First-principles data

When the reaction SiI3OC(CH3)(CHC(CH3)(O))* → SiI2OC(CH3)(CHC(CH3)(O))* + I* on Ni/Si-terminated NiSi(010) (axes b < a < c) is calculated with rev-vdW-DF2 (remark: this method missed its lab check; the barrier may be too low, as DFT didn't follow the whole path; it probably has a faster way to split), the transition-state energy relative to the gas-phase reactant is -2.57 eV. We ran rev-vdW-DF2 on the MoCl$_{4}$ adsorbate on a Mo/Si-terminated (110) slab of tetragonal MoSi$_{2}$ and found that its smallest bond length between Mo of the adsorbate and Si of the surface is 2.49 Å, its nearest-neighbour distance from adsorbate Mo to surface Mo is 3.07 Å, its smallest bond length between Cl of the adsorbate and Mo of the surface is 2.51 Å and its largest Mo-Cl bond length inside the adsorbate is 2.47 Å. When the band of the Si-O stretch of O bonded to Mo and Si (mixed with the symmetric Mo-O stretch of O bonded to Mo and Si; the higher in wavenumber of 2 such; one mode per cell) at the reacting site before the step O-H* + (O)2MoCl3* → (O)3MoCl2* + HCl (earlier: MoCl5 binds at O-H and loses Cl as HCl, then the grafted group loses Cl as HCl to another O-H) on amorphous SiO$_{2}$ surface with 4.1 OH groups per nm² (1.5 nm² supercell) is calculated with rev-vdW-DF2 (remark: one small patch, and a learned potential made the glass), the bond length averaged over the stretching bonds is 1.660 Å. We ran LAK on r2SCAN geometries on an O atom (bonded to 1 Ga and 3 Zn; 3.38 Å from the defect) at an O vacancy (charge 0; the missing O was bonded to 3 Ga; nearest metals Ga at 1.4 Å, Ga at 1.7 Å, Ga at 2.4 Å, Zn at 3.4 Å and Zn at 3.7 Å) in amorphous gallium-zinc oxide (1:2 Ga:Zn) (remark: such values missed their lab check; a learned potential made the glass; includes a lasting rearrangement of the glass; the sign means little, as η is near 1) and found that its NQCC C_Q for ¹⁷O is 3.20 MHz. We ran r2SCAN-D4//ωB97X-D3(BJ) on the gas-phase dissociation Ru(vtms)(CO)3 → Ru(vtms)(CO)2 + CO (vtms: vinyltrimethylsilane) (remark: not checked against measurements) and found that its ΔE$_{diss}$(0 K) is 1.58 eV. We ran DFT (PBEsol) on antipolar orthorhombic (Pbca) ZrO2 with La on 6.25% of the cation sites and compensating vacancies on 1.56% of the O sites (clamped to the polar phase's (001) plane at 0% biaxial strain, in its own lowest orientation, one quasi-random Zr30La2O63 cell) (remark: not checked against measurements) and found that its computed band gap (counting any defect levels) is 3.49 eV. When the reaction Al(C2H5)2Cl* → Al(C2H5)2* + Cl* on Al/Cu-terminated η2-CuAl(001) (axes b < c < a) is calculated with harmonic transition-state theory on r2SCAN+rVV10//rev-vdW-DF2 (remark: the same calculation in rev-vdW-DF2 missed its lab check on barriers), the log10(k$_{1}$/s⁻¹), forward step, T = 200 °C is 4.6, the log10(k$_{1}$/s⁻¹), forward step, T = 300 °C is 6.0, the log10(k$_{1}$/s⁻¹), forward step, T = 400 °C is 7.1, the log10(k$_{rev}$/s⁻¹) at 300 °C, per site at unit coverages is 8.0 and the log10 of the reactive uptake coefficient per gas-surface collision at T = 300 °C is 0.0. We ran DD-PBE0 on r2SCAN geometries on an extra La atom in amorphous SiO2 of ordinary density, built by bond switching (Fermi level at mid-gap) (remark: not checked against measurements; the glass is a bond-switching model) and found that its most stable charge state is 2 e. When an H atom (neighbours Zn at 1.58 Å (which has 3 O), In at 1.95 Å (5 O); nearest O at 2.54 and 2.85 Å) at interstitial H (charge -1; as H on metal; nearest metals Zn at 1.6 Å, In at 1.9 Å, Zn at 2.4 Å, Zn at 3.1 Å and Zn at 3.4 Å) in amorphous indium-zinc oxide (1:3 In:Zn) is calculated with HSE06 on r2SCAN geometries (remark: such values missed their lab check, which had only other elements; a learned potential made the glass; usually not the lowest form at this charge), the ²H quadrupole coupling constant C_Q is 0.090 MHz and the electric-field-gradient (EFG) asymmetry η is 0.15. We ran r2SCAN meta-GGA on one F atom captured by the Mo monovacancy in molybdenum phosphide (MoP) in No. 187 (relative to the vacancy-free host, F adjacent to 2 Mo and 4 P, HF as F source and H$_{2}$ as by-product, pure Mo as reservoir for the removed Mo) (remark: not checked against measurements) and found that its heat of solution without zero-point correction is 3.74 eV and its solution energy E$_{sol}$ including zero-point energy is 3.69 eV. When substitutional Ta on the Zr site paired with an O monovacancy in monoclinic zirconium oxide in No. 14 (charge 0, spin 1/2, on the O site with 4 Zr at a mean 2.21 Å, about C1 symmetry, nucleus: Zr with 7 O at 2.04 to 2.27 Å, 3.58 Å from the atom with the most spin) is calculated with PBEsol on HSE06 geometries (remark: not checked against measurements), the ⁹¹Zr nuclear quadrupole coupling constant (NQCC) is -21.7 MHz. When an O atom (bonded to 2 Ga and 1 Zn; 3.70 Å from the defect) at an O vacancy with one H 3.1 Å away (charge -1; as H on metal; the missing O was bonded to 1 In, 1 Ga and 2 Zn; the metals nearest to the vacant site are In at 1.7 Å, In at 2.1 Å, Zn at 2.2 Å, Ga at 2.7 Å and Zn at 3.2 Å) in amorphous InGaZnO_x (In/Ga/Zn molar ratio 1/1/2) is calculated with HSE06 on r2SCAN geometries (remark: such values missed their lab check; a learned potential made the glass; metals trap two of the electrons, and in HSE06 such forms are almost never as stable as charge +1; includes a lasting rearrangement of the glass), the NQCC C_Q for ¹⁷O is 4.44 MHz.